DFT results

According to WC, L12 TiIr3 in Pm-3m (at 4 GPa) has a DOS within ~0.2 eV of E_F of 0.675 states/eV per atom and a mean Fermi speed of 4.896 10⁵ m/s.
According to LDA, Co2Ga2Ge in P-3m1 ((0001) plane strained biaxially by +2%) has a DOS within ~0.2 eV of E_F of 0.714 states/eV per atom.
At the AM05 level, Cr3Si-type Nb3Si (uniaxial [001] strain of +2.4%, laterally clamped) shows a DOS within ~0.2 eV of E_F of 1.270 states/eV per atom.
At the PBEsol level, HfVCoSi2 in I-4m2 (constrained to the HfZrCoSi2 lattice) shows a DOS within ~0.2 eV of E_F of 1.123 states/eV per atom, a spin polarization P close to the Fermi level of 53.28 %, a largest atomic spin magnetic moment of 1.958 μB, a magnetocrystalline anisotropy energy (MAE, easy axis positive) of 0.096 meV/atom, a magnetocrystalline anisotropy energy density (positive for an easy axis) of 0.951 MJ/m³ and a local orbital moment on the most magnetic species of -0.072 μB.
According to AM05, Pt3FeNi4 in Pmm2 has a DOS within ~0.2 eV of E_F of 1.383 states/eV per atom, a spin polarization P close to the Fermi level of -58.71 % and a largest atomic spin magnetic moment of 2.853 μB.
At the LDA level, ordered SrSn0.75Si0.25 in Pmm2 (uniaxially strained by +3% along [001]) shows a DOS within ~0.2 eV of E_F of 0.444 states/eV per atom, a strain energy per atom of 5.381 meV/atom and a uniaxial stress σ (positive in tension) of 1.825 GPa.
According to LDA, MnP-type VS has a DOS within ~0.2 eV of E_F of 0.953 states/eV per atom.
At the TM level, FeSn in P6/mmm shows a DOS within ~0.2 eV of E_F of 0.674 states/eV per atom, a spin polarization P close to the Fermi level of -12.76 % and a largest atomic spin magnetic moment of 1.993 μB. In experiments on it, the ordered moment is 1.5 μB (hexagonal, for Fe, neutron diffraction).